We ran transition-state theory on rev-vdW-DF2//r2SCAN+rVV10 on the reaction Ru(EtCp)2 → C14H17Ru* + H* (by C-H scission; Ru(EtCp)2 = bis(ethylcyclopentadienyl)ruthenium) at a full inhibitor layer of 3-hexyne (bound by hexyne → C6H9* + ½ H2; 3.2 per nm²) on bare Ru(0001) (1.57 nm² cell, gas at 10 Pa) (remark: not checked against measurements; an unconfirmed saddle; assumes that the H is carried off; with estimated vibrations) and found that its log10 of the net rate per site in s⁻¹ at 150 °C, ignoring competing reactions is -15.6, its log10 of the net rate per site in s⁻¹ at 250 °C, ignoring competing reactions is -13.0 and its log10 of the net rate per site in s⁻¹ at 350 °C, ignoring competing reactions is -11.1.